* Ag6MnF12(0001) surface (space group R-3, #148), top layer 3 F, then 3 F and 3 Ag: r²SCAN sphere-integrated magnetic moment of the topmost manganese atoms 2.46 μB
* LiMnFeF6(10-10) surface (space group P321, #150), top layer a half layer of F, then a half layer of F and F: r2SCAN+U sphere-integrated magnetic moment of the topmost manganese atoms 4.10 μB, sphere-integrated magnetic moment of the topmost iron atoms 3.97 μB
* BaIrF6(11-20) surface (space group R-3, #148), top layer F, then F, F and BaIr: r²SCAN sphere-integrated magnetic moment of the topmost iridium atoms 0.50 μB
* cubic perovskite SrCrO3(110) surface, top layer a half layer of O, then SrCrO: r²SCAN sphere-integrated magnetic moment of the topmost chromium atoms 1.27 μB
* Cu5O4(PO4)2 (space group P-1), (120) surface, ending in half a plane of O over O, half a plane of O and CuO2P: r²SCAN sphere-integrated magnetic moment of the topmost copper atoms 0.10 μB
* Ti5FeSb2(101) surface (space group I4/mcm, #140), top layer Ti, then Sb: r²SCAN sphere-integrated magnetic moment of the topmost iron atoms 2.06 μB
* Zr6FeAl2(0001) surface (space group P-62m, #189), top layer a half layer of Zr3Fe, then Zr3Al2: r²SCAN sphere-integrated magnetic moment of the topmost iron atoms 2.38 μB
* FeAlO(PO4) (space group P21/c), (001) surface, ending in O over half a plane of O and FeO2: r2SCAN+U sphere-integrated magnetic moment of the topmost iron atoms 3.10 μB
* lacunar spinel GaTi4S8(100) surface, top layer 2 S, then 2 S and 2 Ti: r²SCAN sphere-integrated magnetic moment of the topmost titanium atoms 0.32 μB
* BaMnBiF(103) surface (space group P4/nmm, #129), top layer Ba, then MnBiF: r2SCAN+rVV10 sphere-integrated magnetic moment of the topmost manganese atoms 4.30 μB
* La3Cr2N6(101) surface (space group I4/mmm, #139), top layer CrN, then N: r²SCAN sphere-integrated magnetic moment of the topmost chromium atoms 0.48 μB
* NpSi(001) surface (space group Cmcm, #63), top layer Si, then 2 Np: r²SCAN sphere-integrated magnetic moment of the topmost neptunium atoms 3.79 μB
* CeRu2Si2(001) surface (space group I4/mmm, #139), top layer a half layer of Ce, then Si: r²SCAN sphere-integrated magnetic moment of the topmost cerium atoms 1.03 μB
* CaCu5-type YNi5(10-11) surface, top layer a half layer of Ni, then Ni and YNi2: r²SCAN sphere-integrated magnetic moment of the topmost nickel atoms 0.74 μB
* Y-211 (BaY2CuO5), (001) facet, top layer Ba, then O: r²SCAN sphere-integrated magnetic moment of the topmost copper atoms 0.59 μB
* Sr3Fe2WO9(100) surface (space group C2/m, #12), top layer O, then O: r2SCAN+U sphere-integrated magnetic moment of the topmost iron atoms 3.61 μB